DFT results

rutile TiO2 with 1 Ba for Ti and 1 O vacancy in 16 formula units, lowest arrangement found, stress-free, space group P1, the ideal rutile cell's axes a ≤ b
functional: PBEsol
remark: not checked against measurements; the rutile cell is partly reconstructed; the rutile cell can't hold a distortion that may lower it; undoped rutile TiO2 comes out much too soft; includes local shifts around the defects
mean polar off-centring of titanium along the a axis: 0.156 Å
avg. Ti polar shift ∥ b: 0.039 Å
mean Ti polar displacement along the c axis: 0.035 Å

Ba-alloyed SrTiO3 perovskite with 1 Ba on the Sr sublattice per 4 formula units, (001) film at +2% biaxial strain, space group Pm, pseudocubic axes a ≤ b
functional: PBEsol
remark: not checked against measurements; functionals give different space groups; for one orientation of the dopants; omits the quantum motion that keeps real SrTiO3 non-polar; includes local shifts around the defects
mean polar off-centring of titanium along the a axis: 0.132 Å
avg. Ti polar shift ∥ b: 0.132 Å
mean Ti polar displacement along the c axis: 0.000 Å